ferroelectric Pca2_1 Hf0.5Zr0.5O2(001) film sandwiched between O-terminated RuO2(100) electrodes under short-circuit conditions, 8 cation planes thick, ordered alloy, rutile RuO2 strained to fit the film, abrupt single-domain model, polarization counted from cubic fluorite, with 1/2 H added for each outermost cation at its top interface, at the bottom electrode / RPBE on r²SCAN+rVV10 geometries (remark: the same calculation in r2SCAN+rVV10 missed its lab check; an electrode reconstructed; sensitive to spin; includes any change in the interface's bonding) / change in electron barrier height on polarisation reversal (pointing away from the electrode minus towards it) 1.47 eV
ferroelectric Pca2_1 Hf0.5Zr0.5O2(001) film sandwiched between Ti-terminated TiN(111) electrodes under short-circuit conditions, 8 cation planes thick, ordered alloy, rock-salt TiN strained to fit the film, abrupt single-domain model, polarization counted from cubic fluorite, with Mo in place of the metal of the electrode's first plane at its top interface, at the bottom electrode / LDA on r²SCAN+rVV10 geometries (remark: the same calculation in r2SCAN+rVV10 missed its lab check; includes any change in the interface's bonding) / change in electron barrier height on polarisation reversal (pointing away from the electrode minus towards it) 0.48 eV
Pca2_1 Hf0.5Zr0.5O2(111) ferroelectric capacitor with Ir(111) electrodes under short-circuit boundary conditions, 6 cation planes thick, ordered alloy, fcc Ir strained to fit the film, abrupt single-domain model, polarization counted from cubic fluorite, with 1/2 O removed and 1/2 F added for each outermost cation at its top interface, at the bottom electrode / PBEsol on r²SCAN+rVV10 geometries (remark: the same calculation in r2SCAN+rVV10 missed its lab check; includes any change in the interface's bonding) / change in electron barrier height on polarisation reversal (pointing away from the electrode minus towards it) -0.15 eV
Pca2_1 HfO2(111) ferroelectric capacitor with V(111) electrodes under short-circuit boundary conditions, 6-cation-plane slab, vanadium in the bcc structure strained in plane to fit the ferroelectric, abrupt interfaces, no domain walls, polarization taken relative to the cubic CaF2-type phase / LDA on r²SCAN+rVV10 geometries (remark: the same calculation in r2SCAN+rVV10 missed its lab check; an electrode reconstructed; includes any change in the interface's bonding) / change in electron barrier height on polarisation reversal (pointing away from the electrode minus towards it) -0.15 eV
polar Pca2_1 HfO2(001) slab between the (110) faces of two molybdenum electrodes shorted together, 8 cation planes thick, bcc Mo strained to fit the film, abrupt single-domain model, polarization counted from cubic fluorite, with 1 O added for each outermost cation at its top interface, at the bottom electrode / TASK on r²SCAN+rVV10 geometries (remark: the same calculation in r2SCAN+rVV10 missed its lab check; includes any change in the interface's bonding) / change in electron barrier height on polarisation reversal (pointing away from the electrode minus towards it) -0.48 eV
(0001)-oriented wurtzite AlN between shorted (111)-oriented platinum electrodes, 8 cation planes thick, fcc Pt strained to fit the film, single domain, with 1/3 O added for each outermost cation at its top interface, at the top electrode / PBEsol with a finer k-mesh on r²SCAN+rVV10 geometries (remark: the same calculation in r2SCAN+rVV10 missed its lab check; an electrode reconstructed; an interface reacted; includes any change in the interface's bonding) / change in electron barrier height on polarisation reversal (pointing away from the electrode minus towards it) 1.09 eV
a shorted capacitor of wurtzite Al0.67Sc0.33N (0001) between Pt(111) electrodes, 8 cation planes thick, ordered alloy with zigzag chains of the rarer cation, fcc Pt strained to fit the film, abrupt single-domain model, with W in place of the metal of the electrode's first plane at its top interface, at the top electrode / PBEsol on r²SCAN+rVV10 geometries (remark: the same calculation in r2SCAN+rVV10 missed its lab check; an electrode reconstructed; includes any change in the interface's bonding) / change in electron barrier height on polarisation reversal (pointing away from the electrode minus towards it) -0.76 eV
Al(111)/Al0.67Sc0.33N(0001)/Mo(110) capacitor, listed top to bottom, with wurtzite Al0.67Sc0.33N, short-circuited, 8 cation planes thick, ordered alloy with zigzag chains of the rarer cation, bcc Mo and fcc Al strained to fit the film, abrupt single-domain model, at the bottom electrode / LDA on r²SCAN+rVV10 geometries (remark: the same calculation in r2SCAN+rVV10 missed its lab check; an electrode reconstructed; includes any change in the interface's bonding) / change in electron barrier height on polarisation reversal (pointing away from the electrode minus towards it) -0.39 eV
ferroelectric Pca2_1 ZrO2(001) film sandwiched between Ti-terminated TiN(111) electrodes under short-circuit conditions, 8 cation planes thick, rock-salt TiN strained to fit the film, abrupt single-domain model, polarization counted from cubic fluorite, with 1 O removed for each outermost cation at its top interface, at the bottom electrode / RPBE on r²SCAN+rVV10 geometries (remark: the same calculation in r2SCAN+rVV10 missed its lab check; a band edge is near the Fermi level in r2SCAN+rVV10, so carriers may spill into the film; electrons in the film probably pin an interface's barrier; includes any change in the interface's bonding) / change in electron barrier height on polarisation reversal (pointing away from the electrode minus towards it) 0.50 eV
ferroelectric Pca2_1 HfO2(001) film sandwiched between V-terminated VN(111) electrodes under short-circuit conditions, 8 cation layers, rock-salt VN strained to match the film, abrupt interfaces, single domain, polarization referenced to cubic fluorite / r²SCAN+rVV10 (remark: this method missed its lab check; includes any change in the interface's bonding) / change in electron barrier height on polarisation reversal (pointing away from the electrode minus towards it) -0.51 eV / λ_eff of the electrode/film interface -0.038 Å
(001)-oriented ferroelectric PbZr0.5Ti0.5O3 film (P4mm) sandwiched between short-circuited cobalt-terminated CoAl(001) electrodes, 16 cation planes thick, ending in (Zr,Ti)O2 below and PbO above, ordered alloy, CsCl-type CoAl strained to fit the film, abrupt single-domain model, at the bottom electrode / spin-polarized r²SCAN+rVV10 on geometries relaxed without spin (remark: the same calculation in r2SCAN+rVV10 missed its lab check; sensitive to spin; a band edge is near the Fermi level in r2SCAN+rVV10, so carriers may spill into the film; includes any change in the interface's bonding) / change in electron barrier height on polarisation reversal (pointing away from the electrode minus towards it) 0.97 eV
polar Pca2_1 Hf0.5Zr0.5O2(111) slab between the (0001) faces of two ruthenium electrodes shorted together, 6 cation planes thick, ordered alloy, hcp Ru strained to fit the film, abrupt single-domain model, polarization counted from cubic fluorite, with Mg in place of all the outermost cations and 1 O removed for each outermost cation at its top interface, at the top electrode / PBEsol on r²SCAN+rVV10 geometries (remark: the same calculation in r2SCAN+rVV10 missed its lab check; includes any change in the interface's bonding) / change in electron barrier height on polarisation reversal (pointing away from the electrode minus towards it) 0.55 eV
wurtzite-phase AlN (0001) layer between two grounded Ti-terminated TiN (111) contacts, 8 cation planes thick, rock-salt TiN strained to fit the film, abrupt single-domain model, with 1/3 N added for each outermost cation at its top interface, at the top electrode / PBEsol on r²SCAN+rVV10 geometries (remark: the same calculation in r2SCAN+rVV10 missed its lab check; includes any change in the interface's bonding) / change in electron barrier height on polarisation reversal (pointing away from the electrode minus towards it) -0.07 eV
wurtzite-phase Ga0.67Sc0.33N (0001) layer between two grounded N-terminated ZrN (111) contacts, monodomain ordered-alloy ferroelectric (zigzag minority-cation chains) 8 cation layers thick, B1 ZrN constrained to its in-plane lattice, abrupt interfaces / PBEsol on r²SCAN+rVV10 geometries (remark: the same calculation in r2SCAN+rVV10 missed its lab check; an electrode reconstructed; includes any change in the interface's bonding) / change in electron barrier height on polarisation reversal (pointing away from the electrode minus towards it) 1.41 eV
polar Pca2_1 Hf0.5Zr0.5O2(001) slab between the (110) faces of two molybdenum electrodes shorted together, 8 cation planes thick, ordered alloy, bcc Mo strained to fit the film, abrupt single-domain model, polarization counted from cubic fluorite, with 1/6 O removed for each outermost cation at its top interface, at the top electrode / RPBE on r²SCAN+rVV10 geometries (remark: the same calculation in r2SCAN+rVV10 missed its lab check; includes any change in the interface's bonding) / change in electron barrier height on polarisation reversal (pointing away from the electrode minus towards it) 0.00 eV
wurtzite-phase AlN (0001) layer between two grounded Ru (0001) contacts, 8 cation planes thick, hcp Ru strained to fit the film, abrupt single-domain model, with 1/3 H added for each outermost cation at its top interface, at the top electrode / LDA on r²SCAN+rVV10 geometries (remark: the same calculation in r2SCAN+rVV10 missed its lab check; sensitive to the k-mesh; includes any change in the interface's bonding) / change in electron barrier height on polarisation reversal (pointing away from the electrode minus towards it) -0.04 eV
polar Pca2_1 ZrO2(111) slab between the (0001) faces of two ruthenium electrodes shorted together, thickness 8 cation layers, hcp-Ru strained to the film's in-plane lattice, single domain, abrupt interfaces, cubic fluorite as the polarization reference / r²SCAN+rVV10 (remark: this method missed its lab check; includes any change in the interface's bonding) / change in electron barrier height on polarisation reversal (pointing away from the electrode minus towards it) -0.26 eV / λ_eff of the electrode/film interface -0.033 Å
wurtzite-phase Zn0.67Mg0.33O (0001) layer between two grounded N-terminated WN (0001) contacts, single-domain ordered alloy film of 8 cation planes, less abundant cation in zigzag chains, atomically sharp contacts to NiAs-type WN strained to the film / r²SCAN+rVV10 (remark: this method missed its lab check; an electrode reconstructed; carriers spilled into the film in r2SCAN+rVV10, so barriers and fields reflect a pinned band edge, not the interface; includes any change in the interface's bonding) / change in electron barrier height on polarisation reversal (pointing away from the electrode minus towards it) 0.52 eV / λ_eff of the electrode/film interface 0.029 Å
shorted ZrO2 FeCAP (Pca21 phase, (001) orientation) with NiAl(110) on both sides, 8 cation layers thick, CsCl-type NiAl strained to match the film, abrupt interfaces, single domain, polarization referenced to cubic fluorite / LDA on r²SCAN+rVV10 geometries (remark: the same calculation in r2SCAN+rVV10 missed its lab check; the electrode is strained by up to 7.8%; an electrode reconstructed; includes any change in the interface's bonding) / change in electron barrier height on polarisation reversal (pointing away from the electrode minus towards it) 0.18 eV
(0001)-oriented wurtzite Al0.67Sc0.33N between shorted (110)-oriented molybdenum electrodes, 8 cation planes thick, ordered alloy with zigzag chains of the rarer cation, bcc Mo strained to fit the film, abrupt single-domain model, with 1/3 H added for each outermost cation at its top interface, at the top electrode / TASK on r²SCAN+rVV10 geometries (remark: the same calculation in r2SCAN+rVV10 missed its lab check; includes any change in the interface's bonding) / change in electron barrier height on polarisation reversal (pointing away from the electrode minus towards it) -0.30 eV
Pca2_1 Hf0.5Zr0.5O2(001) ferroelectric capacitor with Ta(001) electrodes under short-circuit boundary conditions, 8 cation layers thick, ordered alloy, bcc Ta strained to match the film, abrupt interfaces, single domain, polarization referenced to cubic fluorite / RPBE on r²SCAN+rVV10 geometries (remark: the same calculation in r2SCAN+rVV10 missed its lab check; includes any change in the interface's bonding) / change in electron barrier height on polarisation reversal (pointing away from the electrode minus towards it) 0.26 eV
shorted HfO2 FeCAP (Pca21 phase, (001) orientation) with RuAl(110) on both sides, 8 cation layers thick, CsCl-type RuAl strained to match the film, abrupt interfaces, single domain, polarization referenced to cubic fluorite / TASK on r²SCAN+rVV10 geometries (remark: the same calculation in r2SCAN+rVV10 missed its lab check; includes any change in the interface's bonding) / change in electron barrier height on polarisation reversal (pointing away from the electrode minus towards it) -0.70 eV
wurtzite-phase Al0.86Sc0.14N (0001) layer between two grounded N-terminated WN (0001) contacts, single-domain ordered alloy film of 8 cation planes, less abundant cation in zigzag chains, atomically sharp contacts to NiAs-type WN strained to the film / PBEsol on r²SCAN+rVV10 geometries (remark: the same calculation in r2SCAN+rVV10 missed its lab check; an electrode reconstructed; includes any change in the interface's bonding) / change in electron barrier height on polarisation reversal (pointing away from the electrode minus towards it) -0.28 eV